Computed values

GaPSe4 (I-4, no. 82) by HSE06@PBE → theoretical smallest direct gap 2.777 eV
SiSe2 (silicon diselenide) (Ibam, no. 72) by PBE+D3(BJ) → theoretical smallest direct gap 1.728 eV
WSe3 (tungsten triselenide) (P4/nmm, no. 129) by DFT-PBE (remark: doubtful: it relaxed to a cell whose proportions differ from the given one's by over 8%) → theoretical smallest direct gap 0.491 eV
In2PAs (R3m) by hybrid DFT (HSE06) → theoretical smallest direct gap 0.576 eV
Zn2GaAl3O8 (Cm, no. 8), +1% uniaxial strain along [010] by DFT-PBEsol → theoretical smallest direct gap 2.253 eV
wurtzite aluminum antimonide, +1.5% biaxial strain in the (0001) plane by GW (G0W0@PBE) → theoretical smallest direct gap 1.443 eV; vs observed: unstrained AlSb (F-43m): smallest direct gap 2.32 eV
InAlPSb (Pmm2, no. 25) by LDA (VWN) (remark: doubtful: the gap is so narrow that the bands may be crossed or inverted) → theoretical smallest direct gap 0.091 eV
ordered Ge0.75Si0.25 (Cm, no. 8), -1.5% biaxial strain in the (001) plane by GFN1-xTB (tight binding) (remark: doubtful: the gap is so narrow that the bands may be crossed or inverted) → theoretical smallest direct gap 0.653 eV